First-principles data

formula & space group & method & energy of formation [eV/atom] \\
\hline
Np3Os4Pt5 & R3m & PBE & -0.24 \\